Calculated properties

Crystal & Symmetry & Method & Lowest of the three principal plasma energies [eV] & Principal plasma energy ratio ħω_p,mid/ħω_p,max & Total solar absorptance of a smooth, flat surface [%] & Light transmittance τ$_{v}$ of a layer of thickness 200 nm under daylight illumination [%] & Negative of the ratio of the real to the imaginary part of the permittivity at 555 nm & R(555 nm) [%] \\
\hline
Cu$_{4}$TlS$_{3}$ & P4/mmm & r2SCAN & 1.24 & 1 & 70 & 2 & 0.00 & 31 \\